Crystal; Space group; Case; Method; Result
Cu2InAlO4; C2/m, monoclinic; -; DFT (PBEsol); volume 12 Å³ per atom
CrFeAs2; Pmc21, orthorhombic; (010) facet, 18.1 Å film; DFT (PBEsol); work function 3.9 eV